Mg3CdF8 (P2/m) was studied in GGA-PBE, where its energy relative to the Pmmm order equals -12.24 meV/atom.